DFT results

Compound; Symmetry; Case; Functional; Remark; Result
monoclinic HfO₂; P2₁/c; Al–Cu complex (Al_Hf–Cuᵢ), charge +3, spin 1/2, about C1 symmetry, nucleus: O with 3 Hf at 2.14 to 2.20 Å, with the most spin; PBEsol on HSE06 geometries; -; "Fermi contact hyperfine coupling a_iso of ¹⁷O -24.5 MHz; ¹⁷O anisotropic hfi parameter (A∥ − a)/2 -82.8 MHz; quadrupolar coupling constant χ of oxygen-17 -7.60 MHz; Voronoi atomic spin population ρ 0.531 electrons"
HfSiO4; I41/amd; Sb on Hf's site, charge -2, spin 1/2, about D2d symmetry, nucleus: O with 1 Si at 1.61 Å and 1 Hf at 2.03 Å, 2.64 Å from the atom with the most spin, mean of 4 alike; DD-PBE0 on HSE06 geometries; this charge is never the stable one; "Fermi contact hyperfine coupling a_iso of ¹⁷O -93.2 MHz; ¹⁷O anisotropic hfi parameter (A∥ − a)/2 -8.85 MHz; quadrupolar coupling constant χ of oxygen-17 -4.01 MHz; Voronoi atomic spin population ρ 0.081 electrons"
baddeleyite (ZrO₂); -; vanadium replacing Zr, charge +2, spin 1/2, about C1 symmetry, nucleus: O with 1 V at 1.85 Å and 3 Zr at 2.32 to 2.89 Å, 2.42 Å from the atom with the most spin; DD-PBE0 on HSE06 geometries; a lower, rearranged state exists; "Fermi contact hyperfine coupling a_iso of ¹⁷O -22.5 MHz; ¹⁷O anisotropic hfi parameter (A∥ − a)/2 -19.8 MHz; quadrupolar coupling constant χ of oxygen-17 2.26 MHz; Voronoi atomic spin population ρ 0.122 electrons"
sapphire (Al₂O₃); -; N–Cu complex (N_O–Cuᵢ), charge +3, spin 3/2, about C1 symmetry, nucleus: O with 4 Al at 1.90 to 2.13 Å and 1 Cu at 1.92 Å, 2.74 Å from the atom with the most spin, mean of 2 alike; DD-PBE0 on HSE06 geometries; -; "Fermi contact hyperfine coupling a_iso of ¹⁷O -14.0 MHz; ¹⁷O anisotropic hfi parameter (A∥ − a)/2 -8.96 MHz; Voronoi atomic spin population ρ 0.139 electrons"
A-La₂O₃; -; F–Hf complex (F_O–Hf_La), charge -1, spin 1/2, on the O site with 6 La at a mean 2.73 Å, about C1 symmetry, nucleus: O with 4 La at 2.32 to 2.39 Å, 2.37 Å from the atom with the most spin; PBEsol on HSE06 geometries; the cell is far too small for this state; "Fermi contact hyperfine coupling a_iso of ¹⁷O -0.32 MHz; ¹⁷O anisotropic hfi parameter (A∥ − a)/2 -2.89 MHz; quadrupolar coupling constant χ of oxygen-17 0.80 MHz; Voronoi atomic spin population ρ 0.061 electrons"
α-quartz SiO₂; P3₂21; Sn–Li complex (Sn_Si–Liᵢ), charge 0, spin 1/2, about C1 symmetry, nucleus: O with 1 Si at 1.60 Å, 1 Li at 1.86 Å and 1 Sn at 2.07 Å, 2.07 Å from the atom with the most spin; PBEsol on HSE06 geometries; -; "Fermi contact hyperfine coupling a_iso of ¹⁷O -15.6 MHz; ¹⁷O anisotropic hfi parameter (A∥ − a)/2 -1.70 MHz; quadrupolar coupling constant χ of oxygen-17 -4.50 MHz; Voronoi atomic spin population ρ 0.010 electrons"
HfZrO₄; Pc; Al–H complex (Al_Hf–Hᵢ), polar orthorhombic phase, Hf and Zr in alternate (001) planes, charge +1, spin 1/2, about C1 symmetry, nucleus: O with 1 Hf at 2.13 Å, 1 Al at 2.14 Å and 1 Zr at 2.28 Å, with the most spin; PBEsol on HSE06 geometries; a lower, rearranged state exists; "Fermi contact hyperfine coupling a_iso of ¹⁷O -24.7 MHz; ¹⁷O anisotropic hfi parameter (A∥ − a)/2 -85.5 MHz; quadrupolar coupling constant χ of oxygen-17 -8.50 MHz; Voronoi atomic spin population ρ 0.570 electrons"
InGaZnO₄; P2/m; Hf–Zn complex (Hf_In–Zn_Ga), Ga and Zn ordered in rows, charge +1, spin 1/2, on the In site with 6 O at a mean 2.19 Å, about Cs symmetry, nucleus: O with 3 Zn at 1.97 to 1.98 Å and 1 Ga at 1.99 Å, 2.65 Å from the atom with the most spin; PBEsol on HSE06 geometries; not a gapped ground state in this method; "Fermi contact hyperfine coupling a_iso of ¹⁷O -3.03 MHz; ¹⁷O anisotropic hfi parameter (A∥ − a)/2 -11.0 MHz; quadrupolar coupling constant χ of oxygen-17 -1.42 MHz; Voronoi atomic spin population ρ 0.066 electrons"
beta-Ga2O3; C2/m; Mg on Ga's site next to Si on Ga's site, charge +1, spin 1/2, on the Ga site with 4 O at a mean 1.84 Å and the Ga site with 6 O at a mean 2.00 Å, about C1 symmetry, nucleus: O with 2 Ga at 1.92 to 2.09 Å and 1 Mg at 2.14 Å, with the most spin; DD-PBE0 on HSE06 geometries; -; "Fermi contact hyperfine coupling a_iso of ¹⁷O -53.2 MHz; ¹⁷O anisotropic hfi parameter (A∥ − a)/2 -131 MHz; quadrupolar coupling constant χ of oxygen-17 -14.5 MHz; Voronoi atomic spin population ρ 0.892 electrons"
cubic Y₂O₃; -; Ca–Ge complex (Ca_Y–Ge_Y), charge +2, spin 1, on the Y site with 6 O at a mean 2.28 Å and the Y site with 6 O at a mean 2.28 Å, about C1 symmetry, nucleus: O with 2 Y at 2.24 to 2.29 Å and 1 Ca at 2.38 Å, with the most spin; PBEsol on HSE06 geometries; -; "Fermi contact hyperfine coupling a_iso of ¹⁷O -11.3 MHz; ¹⁷O anisotropic hfi parameter (A∥ − a)/2 -47.1 MHz; quadrupolar coupling constant χ of oxygen-17 -11.2 MHz; Voronoi atomic spin population ρ 0.652 electrons"
MgO; Fm-3m; B on Mg's site next to Na on Mg's site, charge +1, spin 1/2, about C1 symmetry, nucleus: O with 4 Mg at 2.02 to 2.15 Å and 1 Na at 2.27 Å, with the most spin; r²SCAN on HSE06 geometries; in a test radical the isotropic part was over 25% off the all-electron value; "Fermi contact hyperfine coupling a_iso of ¹⁷O -72.6 MHz; ¹⁷O anisotropic hfi parameter (A∥ − a)/2 -97.8 MHz"
argutite (GeO₂); -; Tc replacing Ge (Tc_Ge), charge +1, spin 1, about C2h symmetry, nucleus: O with 3 Ge at 1.88 to 1.91 Å, 3.45 Å from the atom with the most spin, mean of 4 alike; DFT-HSE06; the ground state is unsure; "Fermi contact hyperfine coupling a_iso of ¹⁷O -3.78 MHz; ¹⁷O anisotropic hfi parameter (A∥ − a)/2 -0.62 MHz; quadrupolar coupling constant χ of oxygen-17 8.11 MHz; electric field gradient asymmetry parameter 0.11; Voronoi atomic spin population ρ 0.007 electrons; PAW-sphere s spin population of the atom 0.001 electrons"
tetragonal SrTiO3; I4/mcm; Cr on Ti's site, charge +1, spin 1/2, about C1 symmetry, nucleus: O with 1 Cr at 1.75 Å, 1 Ti at 2.28 Å and 3 Sr at 2.63 to 2.82 Å, 1.75 Å from the atom with the most spin; r²SCAN on HSE06 geometries; "some of the distortion may be the host's own; in a test radical the isotropic part was over 25% off the all-electron value"; "Fermi contact hyperfine coupling a_iso of ¹⁷O 8.23 MHz; ¹⁷O anisotropic hfi parameter (A∥ − a)/2 -4.13 MHz"
BN; F-43m; O on N's site next to S on N's site, charge +1, spin 1/2, about Cs symmetry, nucleus: O with 3 B at 1.54 to 1.55 Å, part of the defect, 2.11 Å from the atom with the most spin; r²SCAN on HSE06 geometries; "this charge is never the stable one; in a test radical the isotropic part was over 25% off the all-electron value"; "Fermi contact hyperfine coupling a_iso of ¹⁷O -200 MHz; ¹⁷O anisotropic hfi parameter (A∥ − a)/2 -9.51 MHz"
rutile SnO2; P42/mnm; N on O's site next to Zn on Sn's site, charge -2, spin 1/2, about C2v symmetry, nucleus: O with 2 Sn at 1.98 to 2.00 Å and 1 Zn at 2.14 Å, 2.95 Å from the atom with the most spin, mean of 4 alike; DFT-HSE06; -; "Fermi contact hyperfine coupling a_iso of ¹⁷O -0.88 MHz; ¹⁷O anisotropic hfi parameter (A∥ − a)/2 -1.30 MHz; Voronoi atomic spin population ρ 0.005 electrons; p contribution to the site's PAW-sphere spin magnetisation 0.005 electrons"
zircon-type ZrSiO₄; -; N–Y complex (N_O–Y_Zr), charge 0, spin 1, about Cs symmetry, nucleus: O with 1 Si at 1.58 Å, 1 Zr at 2.16 Å and 1 Y at 2.38 Å, 2.61 Å from the atom with the most spin; DD-PBE0 on HSE06 geometries; -; "Fermi contact hyperfine coupling a_iso of ¹⁷O -3.00 MHz; ¹⁷O anisotropic hfi parameter (A∥ − a)/2 -2.85 MHz; quadrupolar coupling constant χ of oxygen-17 -3.03 MHz; Voronoi atomic spin population ρ 0.043 electrons"